First-principles data

BGaN$_{2}$ (space group No. 25); vdW-DF; calculated lowest direct band-gap energy E$_{dir}$ 2.206 eV
PbSi$_{5}$ (space group No. 12), +2% isotropic strain within the (010) plane; PBEsol; E(ε) − E(0) 8.178 meV per atom; avg. in-plane stress (+ = tension) 2.742 GPa
wurtzite SiGe (space group P63mc), -2.4% uniaxial strain along [0001]; Tersoff (force field); average volume per atom 21 Å³ per atom
TlFeO3 (space group R-3c), -1% biaxial strain in the (10-10) plane; PBE; DOS within ~0.2 eV of E$_{F}$ 0.486 states/eV per atom; spin polarization near the Fermi level -48.51 %; maximum local spin moment 2.743 μB; E(ε) − E(0) 1.869 meV per atom; avg. in-plane stress (+ = tension) -2.338 GPa
Ba$_{3}$Fe$_{2}$Mn$_{3}$O$_{12}$ (space group No. 189); PBE+U; lattice parameter along the a axis 9.451 angstrom; c 3.963 angstrom
Pt2CoNiSi4 (space group Pm); r2SCAN (remark: doubtful: it includes the strain energy of another functional's geometry); formation energy per atom -0.6 eV per atom
Ge$_{3}$Si$_{13}$ (space group No. 8); PBE; directionally averaged hole effective mass (harmonic mean) 0.194 m₀
PtS$_{2}$Se$_{2}$Sn (space group No. 156), -1.2% axial strain in the [1$\bar{1}$00] direction; HSE06@PBE; calculated lowest direct band-gap energy E$_{dir}$ 1.879 eV
Ga$_{2}$SeTe (space group No. 187), at a pressure of 1 GPa; rVV10; min. optical phonon freq. at Γ (imag. as negative) 23.86 1/cm
S$_{5}$Se$_{3}$W$_{4}$ (space group No. 6), Pm configuration, 25% heteroatomic pairs; r2SCAN0; calculated lowest direct band-gap energy E$_{dir}$ 2.674 eV
SnS (tin monosulfide), 2D sheet, -1.5% in-plane biaxial strain; PET-OMat-S (machine-learned potential); E(ε) − E(0) 2.973 meV per atom; avg. in-plane σ$_{2D}$ (tension > 0) -0.757 N/m
Hf$_{2}$NaO$_{6}$Sc (space group No. 121); GLLB-SC; directionally averaged hole effective mass (harmonic mean) 1.532 m₀
rocksalt lead selenide; rev-vdW-DF2; CBM effective mass 0.12 m₀ [measured: electron mass 0.07 m_e (300 K)]
Ta4CN3 (space group Pm-3m); PBEsol; calculated bandgap 0.0 eV
EuRuIrP2 (space group P3221); PBE+U; lattice parameter along the a axis 6.723 angstrom; c 7.049 angstrom
K$_{2}$NbO$_{6}$Sb (space group No. 225); PBE; incompressibility 149 GPa
FeO (iron(II) oxide) (space group No. 119); WC; magnetization M 0.0 Bohr magnetons per atom
MgZn5O6 (space group Cm); r2SCAN+D3(BJ) (remark: doubtful: it includes the strain energy of another functional's geometry); formation energy per atom -1.9 eV per atom
A-type yttria (space group No. 164); PBEsol; incompressibility 151 GPa [measured: Y2O3 (Ia-3): bulk modulus 143 GPa]
Fe$_{5}$Ni$_{3}$ (space group No. 65); SevenNet-0 (machine-learned potential); modulus of rigidity (Hill average) 45.93 GPa; VRH-averaged elastic modulus E 126.9 GPa; ν$_{VRH}$ 0.382; longitudinal sound speed in the polycrystalline material 5.392 km s⁻¹; polycrystalline transverse sound velocity 2.358 km s⁻¹; elastic-constant Debye temperature T$_{D}$ 351.8 K
β-cobalt aluminide, +1.5% axial strain in the [111] direction; r2SCAN; DOS within ~0.2 eV of E$_{F}$ 0.379 states/eV per atom; average v$_{F}$ 3.317 10⁵ m/s
ordered InGa0.5Al0.5O3 (space group Cm); PBE; shortest In nearest-neighbour distance 2.015 angstrom; d$_{max}$ from In to its first coordination shell 2.335 angstrom
C$_{2}$HfSi (space group No. 160); r2SCAN+rVV10 (remark: doubtful); CBM effective mass 0.64 m₀
BrCs$_{2}$F (space group No. 127); SevenNet-0 (machine-learned potential) (remark: without LO-TO splitting); highest-frequency Γ mode without LO–TO splitting 188 1/cm